Within DFT-r2SCAN, rhombohedral Sr2AgRuO6 (R3, No. 146) is found to have an Ag local moment of -0.40 Bohr magnetons and a Ru local moment of 1.05 Bohr magnetons. Within DFT-r2SCAN, Au2InSb (Pm) is found to have an absorption cross section per unit volume of a small sphere in water from 400 to 700 nm of 9.5 μm²/μm³ and an absorption cross section per unit volume of a small sphere in water from 700 to 1350 nm of 2.1 μm²/μm³.